Computed values

At the PBE0 level, In3Ga3AsPSb4 (space group #8) (remark: doubtful: it includes the strain energy of another functional's geometry) shows a ΔH_mix relative to In3Ga3As2Sb4 (Cm) and In3Ga3P2Sb4 (Cm) of 2.832 meV per atom.